## reaction of Al(CH3O)(CH3)Cl with CH3OH to form Al(CH3O)2Cl and CH4 in the gas phase
PW6B95-D3(BJ)//ωB97X-D3(BJ) results
remark: the same calculation in ωB97M-V missed its lab check on activation energies
H(TS) − H(separated reactants) at 298 K on the singlet (S = 0) surface: -12.1 kJ mol⁻¹

## gaseous Mo(OMe)4, name: tetramethoxomolybdenum
binary-encounter-Bethe (BEB) theory on G0W0 levels//ωB97X-D3(BJ) results
remark: not checked against measurements; a ground state's spin is unsure
total electron impact ionisation cross-section at 8 eV: 0.314 Å²
total electron impact ionisation cross-section at 10 eV: 0.777 Å²
total electron impact ionisation cross-section at 12 eV: 1.86 Å²
total electron impact ionisation cross-section at 15 eV: 4.21 Å²
total electron impact ionisation cross-section at 20 eV: 9.56 Å²
total electron impact ionisation cross-section at 30 eV: 17.3 Å²

## CdTe, Au_Cd, total magnetization (μB): 1 for q = 0, 0 for q = -1
HSE06 results
remark: such values missed their lab check
structural relaxation energy of the q = 0 state from the atomic positions of the q = -1 state: 0.12 eV
HR factor, q = 0, starting at the q = -1 geometry: 14
energy of the effective phonon mode at charge 0, 1D configuration coordinate for the 0/-1 transition: 7 meV
structural relaxation energy of the q = -1 state from the atomic positions of the q = 0 state: 0.15 eV
HR factor, q = -1, starting at the q = 0 geometry: 16
energy of the effective phonon mode at charge -1, 1D configuration coordinate for the 0/-1 transition: 8 meV

## zircon-type ZrSiO4, La_Zr-Vac_O pair, charge -2, spin 1/2, about Cs symmetry, nucleus: O with 1 Si at 1.60 Å, 1 Zr at 2.15 Å and 1 La at 2.39 Å, 2.15 Å from the atom with the most spin
r²SCAN on HSE06 geometries results
CQ(¹⁷O): -3.34 MHz
N↑ − N↓ in the atom's Voronoi cell: 0.043 electrons

## HfN-on-HfN(100) thermal ALD (Hf/N-terminated starting surface, HfI4 pulse then (CH3)3CNH2 pulse), doses: 10 Pa for 2 s then 100 Pa for 10 s, with 5 s purges
a mean-field microkinetic model on rev-vdW-DF2 (worse than guessing on published processes) results
remark: this model missed its lab check; the model lacks some of a nitride's states, so a lack of growth may be false; no growth of HfN; that may be false, as this functional puts deposition too far uphill
net Hf atom uptake per ALD cycle at 400 °C: 0.00 atoms/nm²
net N atom uptake per ALD cycle at 400 °C: 0.00 atoms/nm²

## monoclinic P21/c ZrO2 with 6.25% cation-site Nd doping and 1.56% of O sites vacant for charge compensation, coherent with the (001) plane of the polar phase at 0% biaxial strain, in its own most stable orientation, one SQS supercell (Zr30Nd2O63)
LDA results
remark: not checked against measurements
direction-averaged clamped-strain static permittivity: 19.7
out-of-plane static permittivity at fixed strain, long axis along the film normal and twofold axis in plane: 16.4
⟨ε∞⟩: 5.27
smallest principal component of the clamped static dielectric tensor: 16.3
intermediate principal component of the static permittivity tensor (clamped): 20.7
largest principal low-frequency dielectric constant, clamped (fixed strain): 22.0

## ordered AlSb0.125As0.875 in #216, Ru_Al, ordered alloy, 16e site, first shell of 3 As and 1 Sb atoms, mean neighbour distance 2.49 Å
r2SCAN results
Bader charge of the Ru atom in charge state +1: 0.04 e
Bader charge of the Ru atom in charge state 0: 0.03 e

## Al(C2H5)3 adsorbed on Al/Ni-terminated NiAl(110) precovered with 1.2 iPr-amd per nm², 1.64 nm² cell, iPr-amd: N,N'-diisopropylacetamidinate
rev-vdW-DF2 results
remark: this method missed its lab check on clean surfaces; the layer rearranges into a higher form than its reference, and a lower one may exist; the clean surface's cell may differ in width
weakening of adsorption relative to the clean surface (positive if weaker): 0.49 eV

## bare tetragonal SrTiO3(001), SrO-ended, ordered monolayer of the thiol C6H6S (R-SH → RS* + H*, R = phenyl, H* on a surface anion), 4.95 molecules per nm², 3 per cell
rev-vdW-DF2 results
remark: this kind of calculation missed its lab check; such changes were mostly too negative; protons moved, so the layer isn't quite the equation's product
work function change upon coating (vacuum level shift, no band bending): 2.26 eV

## InP in #216, P vacancy at the P-core 30° Shockley partial, Burgers vector 1/6⟨112⟩, line along ⟨110⟩, glide plane (111), core structure: glide set, with its core atoms paired along the line, one defect per 16.7 Å of line
r2SCAN results
remark: not checked against measurements
Fermi level above the bulk VBM at which the defect in the bulk changes between charge states +1 and -1: 0.76 eV

## amorphous indium gallium zinc oxide with an atomic ratio of In:Ga:Zn = 3:1:1, Ga atom (with a share of the trapped electrons; neighbours O at 1.89, 1.91 and 1.93 Å; nearest metal Zn at 2.43 Å; 4.11 Å from the defect) at interstitial H (charge -1; as a hydroxyl; nearest metals In at 2.6 Å, Zn at 2.8 Å, In at 2.8 Å, In at 2.9 Å and In at 3.0 Å)
HSE06 on r²SCAN geometries results
remark: such values missed their lab check; a learned potential made the glass; it may ionize in a larger cell; metals trap two of the electrons, and in HSE06 such forms are almost never as stable as charge +1; includes a lasting rearrangement of the glass
C_Q (e²qQ/h) of ⁷¹Ga: -22.4 MHz
asymmetry parameter of the nuclear quadrupole interaction: 0.42

## wurtzite AlN alloyed with Ca and Hf at 8.33% and 8.33% of the cation sites, respectively, (0001)-oriented film at +1% biaxial strain, single Al40Ca4Hf4N48 special quasirandom structure, lowest unconstrained polarization-switching path found for 48 formula units
r²SCAN+rVV10 results
remark: not checked against measurements
energy barrier to polarisation reversal, ΔEb: 68.9 meV per formula unit

## pristine Au(111), surface Au atom (bonded to 9 Au, and to Cl of the adsorbate; level with the adsorbate-free surface's top heavy atom; one of 3 alike) beside the adsorbed product of the step TiCl4 → TiCl3* + Cl*, surface coverage 0.86 nm⁻²
r²SCAN on r²SCAN+rVV10 geometries results
remark: the real surface's full reconstruction is left out; the product may have lower forms
ground-state Bader charge of Au: 0.08 e
net Bader charge of the core-ionized gold atom, core-hole charge included: 0.41 e

## RhSi in #62, La_Rh
RPBE on r²SCAN geometries results
remark: not checked against measurements
defect formation energy of dissolved La, chemical potentials fixed by bulk La and bulk Rh: 3.20 eV

## Al(N(CH3)2)2(EtCp)(a) → Al(N(CH3)2)(EtCp)(a) + N(CH3)2(a) on aluminum-terminated Ni2Al3(10-11)
RPBE//rev-vdW-DF2 results
remark: an adsorbate's ring lies on the surface, and has nearly left its metal; the barrier may be far too high, as the path may not begin at the reactant's lowest pose
forward barrier Ea,fwd, referenced to the adsorbed reactant: 0.80 eV

## Re on Ta's site in amorphous Ta40W35Si25, mean over sites
r2SCAN results
remark: not checked against measurements; a learned potential made the glass; only 2 sites gave a value; sites were chosen for an easy hop of the host's atom
vacancy binding energy, Eb, with a neighbouring Ta vacancy (positive if attractive): -0.26 eV
migration barrier into a neighboring Ta vacancy: 1.25 eV
ΔEa vs Ta self-diffusion, vacancy hop (barrier difference − binding): 0.57 eV

## IrSi in #62, Ga_Ir, chemical potentials bounded by the elemental phases or spontaneous vacancy formation, competing compounds not considered
r2SCAN results
remark: not checked against measurements
defect formation energy of dissolved Ga, Ir-rich chemical potentials, bulk Ga reference: 1.18 eV
defect formation energy of dissolved Ga, Si-rich chemical potentials, bulk Ga reference: -0.28 eV

## gaseous AlFCl2, name: dichlorofluoroaluminium
binary-encounter-Bethe (BEB) theory on G0W0 levels//ωB97X-D3(BJ) results
remark: not checked against measurements
electron energy at the peak of the ionisation cross section: 76 eV

## amorphous indium gallium zinc oxide with an atomic ratio of In:Ga:Zn = 1:2:1, O atom (neighbours Ga at 1.85 Å (which has 4 O), Ga at 1.87 Å (4 O), Zn at 1.92 Å (3 O); 2.66 Å from the defect) at an O vacancy holding one H (charge +1; as H on metal; the missing O was bonded to 2 In, 1 Ga and 1 Zn; nearest metals Zn at 2.0 Å, In at 2.2 Å, In at 2.3 Å, Ga at 2.5 Å and In at 3.3 Å)
HSE06 ΔSCF on r²SCAN geometries results
remark: not checked against measurements; a learned potential made the glass; without the cell's charged background, about 0.2 eV higher per unit of positive charge
ΔEB(O 1s) with respect to the pristine-film O average: 0.37 eV

## substitutional defect Co_Zr in an unsupported 1T-ZrSe2 sheet one monolayer thick
HSE06 results
remark: depends on the cell's size; a hybrid suits the metal reservoir poorly; not checked against measurements
formation energy when neutral (from hcp Co and hcp Zr): 4.72 eV

## amorphous indium gallium zinc oxide with an atomic ratio of In:Ga:Zn = 2:1:1, O atom (neighbours Ga at 1.89 Å (which has 4 O), In at 2.14 Å (5 O), In at 2.15 Å (5 O); 2.33 Å from the defect) at an O vacancy with one H 3.7 Å away (charge -1; as H on metal; the missing O was bonded to 1 In, 1 Ga and 1 Zn; the metals nearest to the vacant site are In at 2.2 Å, In at 2.6 Å, Ga at 3.3 Å, Zn at 3.6 Å and Ga at 3.8 Å)
HSE06 on r²SCAN geometries results
remark: such values missed their lab check; a learned potential made the glass; it may ionize in a larger cell; metals trap two of the electrons, and in HSE06 such forms are almost never as stable as charge +1; includes a lasting rearrangement of the glass
C_Q (e²qQ/h) of ¹⁷O: 6.15 MHz
asymmetry parameter of the nuclear quadrupole interaction: 0.43

## hydroxylated α-Al2O3(0001) surface with 15.3 bridging OH groups per nm², band of the skeletal bend at C bonded to O and Ru (mixed with the skeletal bend at Ru bonded to six C and O; the 2nd highest in wavenumber of 3 such; 2 modes per cell) at the reacting site after the step Ru(dmbd)(CO)3 → Ru(dmbd)(CO)2* + CO (dmbd = 2,3-dimethylbutadiene), 1.4 nm² surface cell
PBEsol results
remark: such values missed their lab check in r2SCAN+rVV10; the product may have lower forms; less sure, as it couples to atoms that were held
ω_harm (intensity-weighted mean): 512 1/cm

## lone Mo adatom on stepped Os(0001) at the B step (triangular microfacet)
transition-state theory on PBEsol with r²SCAN+rVV10's prefactor results
remark: the same calculation in r2SCAN+rVV10 missed its lab check on barriers
rate constant k(25 °C) per path for descent of the step by hopping: 0.026 s⁻¹
rate constant k(100 °C) per path for descent of the step by hopping: 18 s⁻¹
rate constant k(250 °C) per path for descent of the step by hopping: 32000 s⁻¹
rate constant k(400 °C) per path for descent of the step by hopping: 2e+06 s⁻¹

## α-cristobalite SiO2(101) surface with 4.9 single silanol groups per nm², band of the bend of OH bonded to Si (mixed with the rock of CH3 bonded to N; antisymmetric N-C stretch of CH3 bonded to N; the higher in wavenumber of 2 such; one mode per cell) at the reacting site before the step O-Hf(C5H5)(NMe2)2* → O-HfH(C5H5)(NMe2)* + MeN=CH2 (earlier: HfCp(NMe2)3 binds at O-H and loses NMe2 as HNMe2), 1.6 nm² surface cell
rev-vdW-DF2 results
remark: not checked against measurements
IR intensity per cell with the field normal to the surface: 69 km/mol